Calculated properties

r²SCAN gives M'-lutetium tantalate (space group P2/c) a theoretical band gap of 4.55 eV. PBEsol gives Ba2LaZrO6 (space group C2/m) (-0.8% uniaxial strain along [010]) a theoretical band gap of 0.00 eV. LDA predicts that tetragonal Ca₄BiTe₂Br (space group I4/mmm) (at 1 GPa) has a theoretical band gap of 0.67 eV. PBEsol predicts that CdMgS2 (space group Pmn21) (+2.4% uniaxial strain along [001], other dimensions held) has a theoretical band gap of 1.80 eV. r²SCAN+rVV10 gives TaNi (space group P4/mmm) (on the lattice of TaPd) a theoretical band gap of 0.00 eV. revPBE0 predicts that orthorhombic Pb₄SnS₃TeSe (space group Imm2) has a theoretical band gap of 1.38 eV. LDA gives LiScPtSn (space group F-43m) (+2% biaxial strain in the (001) plane) a theoretical band gap of 0.83 eV. HSE06 gives CdZn4S4Se (space group R3m) a theoretical band gap of 1.82 eV.